monoclinic Hf2GeSiO8 [C2], In_Hf (site 1 of 2), 1 in every 4 substituted by mBJ → net spin moment of the cell 1 μB, largest spin moment on one atom 0.165 μB
trigonal CdZn5SeTe5 [P3m1], I_Se, 1 in every 4 substituted by EV93 (remark: doubtful: the moment doesn't fit the electron count, so bands are partly filled on this k-mesh) → net spin moment of the cell 0.780 μB, largest spin moment on one atom 0.037 μB
triclinic magnesium vanadium iodide (Mg2VI6) [P-1], S_I (next to 3 Mg), 1 in every 24 substituted by r2SCAN+D3(BJ)-ATM → net spin moment of the cell 11 μB, largest spin moment on one atom 2.680 μB
PbFCl-type GdOCl, S_Cl, 1 in every 8 substituted by DFT-r2SCAN → net spin moment of the cell 57 μB, largest spin moment on one atom 6.920 μB
NaH2I [P21/m], Ca substituting for Na, 25% Ca by optB88-vdW (remark: doubtful: the moment doesn't fit the electron count, so bands are partly filled on this k-mesh) → net spin moment of the cell 0.875 μB, largest spin moment on one atom 0.236 μB
rhombohedral yttrium rhodium fluoride (YRhF6) [R-3], V_Rh×, 32 atoms per supercell by vdW-DF → net spin moment of the cell 3 μB, largest spin moment on one atom 0.563 μB
tetragonal RuRhCo intermetallic [I4mm], V_Ru×, 27 atoms per supercell by DFT-PBEsol (remark: doubtful) → net spin moment of the cell 10.31 μB
CdZnSiO4 [Cm], neutral Zn vacancy (6-fold site), 28-atom cell by DFT-PBEsol → net spin moment of the cell 1.999 μB, largest spin moment on one atom 0.401 μB
rhombohedral Rb3NbSe3Te [R3m], Nb_i×, 32 atoms per supercell by DFT-PBEsol → net spin moment of the cell 1 μB, largest spin moment on one atom 0.506 μB
triclinic CaSbO4 [P-1], Cl_O (site 2 of 4), 1 in every 16 substituted by PBEsol+D3(BJ) → net spin moment of the cell 1 μB, largest spin moment on one atom 0.229 μB
Ruddlesden-Popper Ba2ZrO4 [I4/mmm], Hf_Ba, 1 in every 10 substituted by DFT-PBEsol (remark: doubtful: the moment doesn't fit the electron count, so bands are partly filled on this k-mesh) → net spin moment of the cell 0.889 μB, largest spin moment on one atom 0.072 μB
tetragonal magnesium bismuth oxide (MgBi2O6) [P4_2/mnm], Au_Mg, 1 in every 4 substituted by rVV10 (remark: doubtful) → net spin moment of the cell 0.926 μB